InAlO3 (No. 194), carriers: holes, level: amset, length: 16, thickness: 5, oxide: 1, gates: 2, supply: 0.7, off: -8
functional: DEVSIM, from AMSET on r2SCAN's bands
on-current of the p-type transistor: 395 μA/μm